First-principles data

Formula	Symmetry	Functional	Remark	Result
NpBaCsBr<sub>6</sub>	P-31c	r²SCAN+U	-	cesium electric field gradient (V<sub>zz</sub>) 0.58 ×10²¹ V/m²; asymmetry parameter η of the Cs EFG tensor 0.00; Cs quadrupolar coupling magnitude 0.048 MHz; Cs NQR frequency ν<sub>NQR</sub> (highest line) 0.010 MHz; barium electric field gradient (V<sub>zz</sub>) 4.45 ×10²¹ V/m²; asymmetry parameter η of the Ba EFG tensor 0.00
In<sub>3</sub>PdY	Pnma	DFT-r2SCAN	-	average Bader volume per Y atom 18.4 Å³; average Bader volume per Pd atom 21.8 Å³; average Bader volume per In atom 24.8 Å³
C<sub>4</sub>H<sub>14</sub>F<sub>5</sub>N<sub>2</sub>Sc	Ibam	r²SCAN+rVV10	-	Sc quadrupolar coupling magnitude 17.8 MHz; Sc NQR frequency ν<sub>NQR</sub> (highest line) 3.82 MHz
GaCd<sub>2</sub>LiS<sub>4</sub>	I-42m	DFT-r2SCAN	-	bulk elastic modulus 52 GPa
SnAlZn<sub>2</sub>Sr	I4mm	DFT-r2SCAN	-	real dielectric function ε<sub>1</sub>(633 nm) 8.7; imaginary relative permittivity (2nk) at 633 nm 23
Zr3AuC2	P63/mmc	DFT-r2SCAN	-	NN Zr–C separation 2.28 Å; NN Zr–Au separation 2.95 Å
Ca3ZnGa	Cmcm	DFT-r2SCAN	-	NN Ca–Ga separation 3.12 Å; NN Ca–Zn separation 3.13 Å
MnOF	R-3m	r²SCAN+U	-	mean net atomic charge of Mn from Bader analysis 1.89 e; mean net atomic charge of O from Bader analysis -1.11 e; mean net atomic charge of F from Bader analysis -0.78 e
LaSc2In2	P4/mbm	DFT-r2SCAN	metallic, and in good metals electrons carry most of the heat	bulk/shear modulus ratio 1.61; compressional wave velocity 4.34 km s⁻¹; sound velocity v<sub>T</sub> (shear mode) 2.53 km s⁻¹; average speed of sound 2.80 km s⁻¹; T<sub>D</sub> 284 K; theoretical minimum κ<sub>L</sub> 0.61 W/m-K
RbTlBe2F8	C2/m	r²SCAN shifted to the HSE06 gap	-	refractive index n along [010] at λ = 589 nm 1.43; refractive index along the a axis at 589 nm 1.43; refractive index at 589 nm normal to the ab plane 1.45
Cs2KCuCl6	Fm-3m	r²SCAN+rVV10	-	occupation n_5p per Cs atom 6.0; occupied Cs 5p band center relative to the valence band maximum -5.97 eV; occupation n_3p per K atom 6.0; occupied K 3p band center relative to the valence band maximum -11.39 eV; occupation n_3d per Cu atom 9.1; occupied Cu 3d band center relative to the valence band maximum -3.20 eV
Sr6FeIr2O12	C2/m	r²SCAN+U	-	atomic volume 13.8 Å³ per atom
GaZnZr<sub>6</sub>	Pm-3	DFT-r2SCAN	-	zirconium electric field gradient (V<sub>zz</sub>) 12.1 ×10²¹ V/m²; asymmetry parameter η of the Zr EFG tensor 0.12; Zr quadrupolar coupling magnitude 51.3 MHz; Zr NQR frequency ν<sub>NQR</sub> (highest line) 15.3 MHz; zinc electric field gradient (V<sub>zz</sub>) 0.00 ×10²¹ V/m²; gallium electric field gradient (V<sub>zz</sub>) 0.00 ×10²¹ V/m²
InAg<sub>2</sub>BS<sub>4</sub>	I-4	DFT-r2SCAN	-	hydrostatic pressure coefficient of the energy gap 44.3 meV/GPa; calculated band-gap deformation potential dE_g/d ln V -3.29 eV; calculated hydrostatic deformation potential of the lowest direct gap (dE/d ln V) -3.32 eV; bulk modulus (K) 74.2 GPa
Nd<sub>3</sub>S<sub>2</sub>Cl<sub>5</sub>	P2<sub>1</sub>/c	r²SCAN+rVV10	-	occupation n_5d per Nd atom 1.7; occupation n_3p per S atom 4.7; occupied S 3p band center relative to the valence band maximum -1.03 eV; occupation n_3p per Cl atom 5.4; occupied Cl 3p band center relative to the valence band maximum -2.63 eV
PdZr<sub>2</sub>Hf<sub>2</sub>	C2/m	DFT-r2SCAN	-	plasma frequency ω<sub>p</sub> 3.79 eV; Fermi velocity v<sub>F</sub> (rms) 3.63 ×10⁵ m/s; ρλ 13.0 ×10⁻¹⁶ Ω m²; minimum plasma frequency 3.35 eV; maximum plasma energy ħω_p 4.40 eV; ρ<sub>0λ</sub> along the best axis 9.66 ×10⁻¹⁶ Ω m²
Cd<sub>2</sub>MgRb<sub>3</sub>Br<sub>9</sub>	P-3m1	r²SCAN+rVV10	-	electron mass m* in the basal (ab) plane 0.24 mₑ; electron mass parallel to the c-axis 0.25 mₑ
Hg<sub>3</sub>GeTe<sub>2</sub>F<sub>6</sub>	P-3m1	r²SCAN+rVV10 shifted to the HSE06 gap	-	refractive index n (λ → ∞) 2.33; electronic part of the relative permittivity (ε<sub>el</sub>) 5.41; refractive index n (λ = 589 nm) 2.50; birefringence Δn at long wavelengths 0.001; birefringence Δn at 589 nm 0.006; Abbe coefficient 9.8
Ga<sub>3</sub>FeMg<sub>2</sub>	Cmcm	DFT-r2SCAN	-	formation energy -0.15 eV/atom
In<sub>2</sub>FeSe<sub>4</sub>	I-42m	DFT-HSE06	-	calculated energy band gap 1.79 eV
Sn<sub>2</sub>NbTi<sub>3</sub>	P-3m1	DFT-r2SCAN	-	density of states at the Fermi level 0.54 per eV per atom
Ag<sub>2</sub>ScY	P4/mmm	DFT-r2SCAN	-	resistivity × MFP, worst axis 15.7 ×10⁻¹⁶ Ω m²
MoNpNa<sub>2</sub>O<sub>6</sub>	P2<sub>1</sub>/c	r²SCAN+U	-	magnetization 0.28 T
CrFeB	Pnma	DFT-r2SCAN	-	density of states at the Fermi level 0.46 per eV per atom